- rutile MnF2 (P42/mnm): r²SCAN+U B_0 94 GPa; vs lab value: bulk modulus 88.8 GPa (rutile, 300 K, adiabatic, Hill average of single-crystal constants, pulse ultrasonic)
- BeZnSn2As4 (I-42m): Boltzmann equation in r²SCAN+rVV10 r2SCAN BTE coherent share of κ_lat at 300 K 0.46 %, lattice thermal conductivity anisotropy κ_max/κ_min at 300 K (dispersion-corrected r2SCAN) 1.24, lowest directional κ_L at 300 K (r2SCAN+vdW) 17.68 W/m-K, mean phonon Γ/ω (r2SCAN+vdW, 300 K) 0.5 %, κ_l,avg (300 K, phonon BTE, r2SCAN) 20.48 W/m-K